{"compound": "AlAs", "space_group": "F-43m, No. 216", "system": "recoiling Al atom, bonded to 4 As, 144-atom cell at 0 K, kicked about 3° off [100], 53° from pointing at a bonded neighbour, on a line that passes 1.8 Å from the As atom 4.3 Å ahead, one trajectory after a recoil of 24.8 eV", "method": "r²SCAN molecular dynamics", "PKA displacement at t = 3.39 fs [angstrom]": 0.45, "PKA displacement at t = 5.13 fs [angstrom]": 0.67, "PKA displacement at t = 7.81 fs [angstrom]": 1.01, "PKA displacement at t = 10.6 fs [angstrom]": 1.34, "PKA displacement at t = 16.37 fs [angstrom]": 2.02, "PKA displacement at t = 24.07 fs [angstrom]": 2.92}
{"compound": "N2OSi2", "system": "recoiling N atom, sinoite structure, axes c < b < a, bonded to 3 Si, 200-atom cell at 0 K, kicked along [0.71 -0.33 1], 32° from pointing at a bonded neighbour, on a line that passes 0.9 Å from the Si atom 1.4 Å ahead, one trajectory after a recoil of 29.7 eV", "method": "r²SCAN molecular dynamics", "PKA displacement at t = 2.78 fs [angstrom]": 0.54, "PKA displacement at t = 3.93 fs [angstrom]": 0.73, "PKA displacement at t = 5.16 fs [angstrom]": 0.90, "PKA displacement at t = 8.13 fs [angstrom]": 1.24, "PKA displacement at t = 12.14 fs [angstrom]": 1.67, "PKA displacement at t = 17.37 fs [angstrom]": 2.22}
{"compound": "S2W", "system": "recoiling W atom, 2H polytype, bonded to 6 S, 150-atom cell at 0 K, at r2SCAN+rVV10's lattice, kicked about 3° off [10-10], 65° from pointing at a bonded neighbour, on a line that passes 1.4 Å from the W atom 2.8 Å ahead, one trajectory after a recoil of 35.7 eV", "method": "r²SCAN molecular dynamics", "PKA displacement at t = 96.46 fs [angstrom]": 2.49, "PKA displacement at t = 144.02 fs [angstrom]": 2.82, "PKA displacement at t = 213.03 fs [angstrom]": 3.00, "PKA displacement at t = 317.05 fs [angstrom]": 2.83, "PKA displacement at t = 470.63 fs [angstrom]": 2.78, "PKA displacement at t = 707.81 fs [angstrom]": 2.37}
{"compound": "O2Si", "system": "recoiling Si atom, α-quartz structure, bonded to 4 O, 180-atom cell at 0 K, kicked along [0.27 -1 0.73 -0.64], 49° from pointing at a bonded neighbour, on a line that passes 1.2 Å from the O atom 3.3 Å ahead, one trajectory after a recoil of 35.7 eV", "method": "r²SCAN molecular dynamics", "PKA displacement at t = 3.59 fs [angstrom]": 0.55, "PKA displacement at t = 5.07 fs [angstrom]": 0.75, "PKA displacement at t = 7.4 fs [angstrom]": 1.06, "PKA displacement at t = 10.76 fs [angstrom]": 1.48, "PKA displacement at t = 16.24 fs [angstrom]": 2.10, "PKA displacement at t = 24.93 fs [angstrom]": 2.88}